At the r2SCAN+rVV10 level, one V atom on free-standing graphene with a divacancy whose 4 rim atoms are replaced by O (at its deepest site) shows an out-of-plane distance from the centre plane of the sheet of 0.00 Å, a net Bader charge of V of 1.78 e, a Hirshfeld atomic spin moment, V of 0.86 μB, a spin moment of the whole cell (N↑ − N↓) of 1 μB, a minimum V–O separation of 1.85 Å and a minimum V–C separation of 1.88 Å.
According to HSE06-D3(BJ)//r2SCAN+rVV10, tetrakis(tert-butoxo)hafnium adsorbed on a full inhibitor layer of butanal (bound by butanal → C4H8O*; 0.9 per nm²) on NH2/NH-terminated amorphous Si3N4 (4.3 NH2/nm², 4.3 NH/nm²) (A = 1.16 nm² per cell) (remark: not checked against measurements; crowded by its periodic images; one patch of a glass that a learned potential made; the slab has a lower form) has a ΔE_ads for the molecularly adsorbed state (negative = stable) of -1.52 eV.
According to r2SCAN, an O atom (neighbours Ga at 1.85 Å (which has 5 O), Ga at 1.85 Å (4 O), Ga at 1.98 Å (5 O)) in a-In-Ga-O (cation ratio In:Ga = 1:2) (defect-free, melt-quenched sample 2) (remark: not checked against measurements; a learned potential made the glass) has an initial-state O 1s core-level binding energy shift relative to the O average in the defect-free film of 0.04 eV.
At the DD-r2SCAN level, Sb on Al's site in alpha-Al2O3 (R-3c) (net spin 0 μB at charge 0 and 1 μB at charge -1) shows a transition level ε(0/1-) measured from the VBM of 7.81 eV and a transition level ε(0/1-) measured down from the CBM of 2.34 eV.